DFT results

Crystal; Method; ΔE_ads for the last O atoms to adsorb [eV]; ⟨E_ads(O)⟩ [eV]
oxygen left on a one-atom-thick molybdenum overlayer on the (110) face of tungsten by an exposure of 3 L to O2 at 300 K; PET-MAD (a learned potential); -4.26; -4.83